DFT results

Crystal	Space group	Case	Theory	Remark	Electromigration wind-force coefficient K, Z*_wind × ρ, with j parallel to the jump vector (negative = force in the direction of electron flow) [micro-ohm cm]
Au	#225	Hf solute–vacancy exchange jump into a neighboring Au site, 2.92 Å jump with fractional vector 0, 0.5, 0.5	r²SCAN + a wind-force scattering model	this method missed its lab check; may depend on the cell's size	-244